DFT (r2SCAN) run on Ba₃AuGa in Fmmm, #69 finished: Ba-5d N(EF) per eV per Ba atom = 0.90, Au-5d N(EF) per eV per Au atom = 0.040, Ga-4s N(EF) per eV per Ga atom = 0.031, Ga-4p N(EF) per eV per Ga atom = 0.53
r2SCAN+U run on cobalt dioxide (CoO₂) in Pnnm, #58 finished: Co-3d N(EF) per eV per Co atom = 0.023, O-2p N(EF) per eV per O atom = 0.019
DFT (r2SCAN) run on SrMg₃In in P2₁/m, #11 finished: Sr-4d N(EF) per eV per Sr atom = 0.72, In-5s N(EF) per eV per In atom = 0.028, In-5p N(EF) per eV per In atom = 0.68
DFT (r2SCAN) run on Y₃NiCu₃ in C2/m, #12 finished: Y-4d N(EF) per eV per Y atom = 0.86, Ni-3d N(EF) per eV per Ni atom = 0.33, Cu-3d N(EF) per eV per Cu atom = 0.072
DFT (r2SCAN) run on Sr₃RhSn₃ in C2/m, #12 finished: Sr-4d N(EF) per eV per Sr atom = 0.39, Rh-4d N(EF) per eV per Rh atom = 0.65, Sn-5s N(EF) per eV per Sn atom = 0.027, Sn-5p N(EF) per eV per Sn atom = 0.47
DFT (r2SCAN) run on Y₅HfIr₆ in Cmmm, #65 finished: Y-4d N(EF) per eV per Y atom = 0.17, Hf-5d N(EF) per eV per Hf atom = 0.22, Ir-5d N(EF) per eV per Ir atom = 0.39
DFT (r2SCAN) run on Sc₆Ru₅Pt in Cmmm, #65 finished: Sc-3d N(EF) per eV per Sc atom = 0.42, Ru-4d N(EF) per eV per Ru atom = 0.42, Pt-5d N(EF) per eV per Pt atom = 0.12
DFT (r2SCAN) run on Sc₂Ga₂Al₃ in C2/m, #12 finished: Sc-3d N(EF) per eV per Sc atom = 0.85, Ga-4s N(EF) per eV per Ga atom = 0.015, Ga-4p N(EF) per eV per Ga atom = 0.28, Al-3p N(EF) per eV per Al atom = 0.19
DFT (r2SCAN) run on La₂Cu₂Ag₃ in C2/m, #12 finished: La-5d N(EF) per eV per La atom = 1.15, La-4f N(EF) per eV per La atom = 0.10, Cu-3d N(EF) per eV per Cu atom = 0.087, Ag-4d N(EF) per eV per Ag atom = 0.045
DFT (r2SCAN) run on Pd₅CuAl₄ in P4/mmm, #123 finished: Pd-4d N(EF) per eV per Pd atom = 0.22, Cu-3d N(EF) per eV per Cu atom = 0.10, Al-3p N(EF) per eV per Al atom = 0.31
r2SCAN+rVV10 run on KLiUSe₃ in P2₁/m, #11 finished: U-6d N(EF) per eV per U atom = 0.14, U-5f N(EF) per eV per U atom = 2.19, Se-4p N(EF) per eV per Se atom = 0.053
DFT (r2SCAN) run on Nb₅Pd₄P₄ in I4/m, #87 finished: Nb-4d N(EF) per eV per Nb atom = 0.70, Pd-4d N(EF) per eV per Pd atom = 0.25, P-3p N(EF) per eV per P atom = 0.10
DFT (r2SCAN) run on Hf₃RhCu₂Al₃ in P6̄2m, #189 finished: Hf-5d N(EF) per eV per Hf atom = 0.97, Rh-4d N(EF) per eV per Rh atom = 0.36, Cu-3d N(EF) per eV per Cu atom = 0.18, Al-3p N(EF) per eV per Al atom = 0.39
DFT (r2SCAN) run on CaMg₄Zn₂ in R3̄m, #166 finished: Ca-3d N(EF) per eV per Ca atom = 0.77, Zn-3d N(EF) per eV per Zn atom = 0.003
DFT (r2SCAN) run on ScTiCu4Ga2 in P4/mmm finished: Sc-3d N(EF) per eV per Sc atom = 0.41, Ti-3d N(EF) per eV per Ti atom = 0.70, Cu-3d N(EF) per eV per Cu atom = 0.063, Ga-4s N(EF) per eV per Ga atom = 0.014, Ga-4p N(EF) per eV per Ga atom = 0.16
DFT (r2SCAN) run on ScPt₂Al₄ in Pnma, #62 finished: Sc-3d N(EF) per eV per Sc atom = 0.88, Pt-5d N(EF) per eV per Pt atom = 0.17, Al-3p N(EF) per eV per Al atom = 0.34
DFT (r2SCAN) run on Y₂IrGa₈ in P4/mmm, #123 finished: Y-4d N(EF) per eV per Y atom = 0.40, Ir-5d N(EF) per eV per Ir atom = 0.32, Ga-4s N(EF) per eV per Ga atom = 0.080, Ga-4p N(EF) per eV per Ga atom = 0.23
r2SCAN+rVV10 run on Li(O₂)₄ in R3̄m, #166 finished: O-2p N(EF) per eV per O atom = 0.028
r2SCAN+rVV10 run on Rb₃ScPa₂Te₆ in C2/m, #12 finished: Sc-3d N(EF) per eV per Sc atom = 1.33, Pa-6d N(EF) per eV per Pa atom = 0.40, Pa-5f N(EF) per eV per Pa atom = 2.11, Te-5s N(EF) per eV per Te atom = 0.002, Te-5p N(EF) per eV per Te atom = 0.030
r2SCAN+rVV10 run on Gd₂AlSiI₂ in P3m1, #156 finished: Gd-5d N(EF) per eV per Gd atom = 0.44, Gd-4f N(EF) per eV per Gd atom = 0.047, Al-3p N(EF) per eV per Al atom = 0.13, Si-3p N(EF) per eV per Si atom = 0.13, I-5p N(EF) per eV per I atom = 0.038
r2SCAN+rVV10 run on BiRhS₂ in P3m1, #156 finished: Bi-6s N(EF) per eV per Bi atom = 0.017, Bi-6p N(EF) per eV per Bi atom = 0.42, Rh-4d N(EF) per eV per Rh atom = 0.087, S-3p N(EF) per eV per S atom = 0.053
DFT (r2SCAN) run on CeNi₂As₂ in P4/nmm, #129 finished: Ce-5d N(EF) per eV per Ce atom = 0.28, Ce-4f N(EF) per eV per Ce atom = 1.39, Ni-3d N(EF) per eV per Ni atom = 0.44, As-4s N(EF) per eV per As atom = 0.022, As-4p N(EF) per eV per As atom = 0.22
DFT (r2SCAN) run on LaYRhGa in Amm2, #38 finished: La-5d N(EF) per eV per La atom = 0.84, La-4f N(EF) per eV per La atom = 0.10, Y-4d N(EF) per eV per Y atom = 0.73, Rh-4d N(EF) per eV per Rh atom = 0.32, Ga-4s N(EF) per eV per Ga atom = 0.015, Ga-4p N(EF) per eV per Ga atom = 0.63
DFT (r2SCAN) run on η-Ti₄Zn₂N finished: Ti-3d N(EF) per eV per Ti atom = 1.05, Zn-3d N(EF) per eV per Zn atom = 0.026, N-2p N(EF) per eV per N atom = 0.061
r2SCAN+rVV10 run on BaPtBr₅ in C2/c, #15 finished: Ba-5d N(EF) per eV per Ba atom = 0.001, Pt-5d N(EF) per eV per Pt atom = 0.085, Br-4p N(EF) per eV per Br atom = 0.021
DFT (r2SCAN) run on SrLa3Au4 in P4/mmm finished: Sr-4d N(EF) per eV per Sr atom = 0.58, La-5d N(EF) per eV per La atom = 0.98, La-4f N(EF) per eV per La atom = 0.15, Au-5d N(EF) per eV per Au atom = 0.097
DFT (r2SCAN) run on SrMnGa₂Ge in P4/mmm, #123 finished: Sr-4d N(EF) per eV per Sr atom = 0.38, Mn-3d N(EF) per eV per Mn atom = 0.38, Ga-4s N(EF) per eV per Ga atom = 0.029, Ga-4p N(EF) per eV per Ga atom = 0.18, Ge-4s N(EF) per eV per Ge atom = 0.015, Ge-4p N(EF) per eV per Ge atom = 0.36
DFT (r2SCAN) run on Nb2Cr in I4/mmm finished: Nb-4d N(EF) per eV per Nb atom = 0.69, Cr-3d N(EF) per eV per Cr atom = 1.04
DFT (r2SCAN) run on Ti₂TaPt₃ in Imma, #74 finished: Ti-3d N(EF) per eV per Ti atom = 0.91, Ta-5d N(EF) per eV per Ta atom = 0.78, Pt-5d N(EF) per eV per Pt atom = 0.25
DFT (r2SCAN) run on VNiZn in I4mm, #107 finished: V-3d N(EF) per eV per V atom = 1.30, Ni-3d N(EF) per eV per Ni atom = 0.63, Zn-3d N(EF) per eV per Zn atom = 0.020
DFT (r2SCAN) run on HfRuPt₂ in P4/mmm, #123 finished: Hf-5d N(EF) per eV per Hf atom = 0.19, Ru-4d N(EF) per eV per Ru atom = 1.06, Pt-5d N(EF) per eV per Pt atom = 0.42
r2SCAN+rVV10 run on CaAgBi in P6₃/mmc, #194 finished: Ca-3d N(EF) per eV per Ca atom = 0.041, Ag-4d N(EF) per eV per Ag atom = 0.007, Bi-6s N(EF) per eV per Bi atom = 0.005, Bi-6p N(EF) per eV per Bi atom = 0.030